Calculated properties

rev-vdW-DF2 gives HF* + O* → OH* + F* on Mo(110) predosed to 6.2 O per nm² (1.12 nm² cell) (remark: not checked against measurements) a reaction energy (each species adsorbed separately) of -0.64 eV. r²SCAN+rVV10//rev-vdW-DF2 predicts that breakdown of SiClCH3 already adsorbed on ruthenium (0001) into CH3* and SiCl* (remark: not checked against measurements) has a reaction energy (each species adsorbed separately) of -0.15 eV.